1. Ni7V (No. 38): LDA (VWN) calculated band-gap energy 0.00 eV
2. Pt3GeBi5 (P31m): HSE12 calculated band-gap energy 0.00 eV
3. Nb2O3 (R-3), (0001) surface, 9.6 Å film: PBEsol calculated band-gap energy 0.34 eV
4. ordered Zr3Mo1.5W0.5 (No. 38): HSE06 calculated band-gap energy 0.00 eV
5. Al3CuNi, (11-20) thin film, ~8 Å thick, outermost Al replaced by In: r²SCAN calculated band-gap energy 0.00 eV
6. NSc3Si, (100) thin film, thickness ≈ 9 Å, indices referred to the ordered cell, Lu substituted for the outermost Sc: HSE03+SOC calculated band-gap energy 0.00 eV
7. BaHfS3 (Pnma), (001) surface, 3.5 Å film: PBEsol calculated band-gap energy 0.69 eV
8. AgSnSiGeTe4 (P2/m): r²SCAN calculated band-gap energy 0.00 eV